Crystal; Space group; Case; Theory; Remark; Work function [eV]
(11-20) CSc3 surface; R-3m, no. 166; 9.8 Å film; HISS; -; 3.01
NbPt6Ni2; -; (100) film, about 11 Å thick (on the ordered crystal's own axes), with Pd for the outermost Pt; r2SCAN; -; 4.86
(110) CuSb2Sn surface; I-42d, no. 122; 4.3 Å film; r2SCAN; -; 4.67
(101) O6Sr3Ti2 surface; I4/mmm, no. 139; 11.5 Å film; PBEsol; -; 1.82
(110) NiTa8 surface; I4/mmm, no. 139; 13.5 Å film; PBEsol; -; 4.92
(110) Al5Fe4Ga surface; P4/mmm, no. 123; 4.1 Å film; PBEsol; -; 4.41
GaRuSr; -; (101) thin film, about 8 Å thick (on the ordered crystal's own axes), with Sn for the outermost Ga; LDA; -; 4.19
(0001) Ir2Pt surface; P-3m1, no. 164; 20.0 Å film; r2SCAN; -; 5.68
(10-10) As2GeHf6 surface; P-62m, no. 189; 18.7 Å film; HSE06; -; 3.88
(11-20) AgGaSc surface; P63/mmc, no. 194; 8.9 Å film; r2SCAN; -; 4.17
Mn3Sb; -; (111) thin film, about 9 Å thick; r2SCAN; doubtful; 4.15
Zr4NbPd3; -; (110) film, about 7 Å thick; PBEsol; -; 4.07
Al5Se8; -; (001) thin film, about 10 Å thick, with S for the outermost Se; TM; -; 5.56
(100) Pt7Ti surface; I4/mmm, no. 139; 9.7 Å film; r²SCAN+SOC; -; 5.29
(110) Sc8Y surface; I4/mmm, no. 139; 6.9 Å film; WC; -; 2.25
(100) CoHfSi2 surface; Cmcm, no. 63; 9.3 Å film; r²SCAN+rVV10; -; 4.64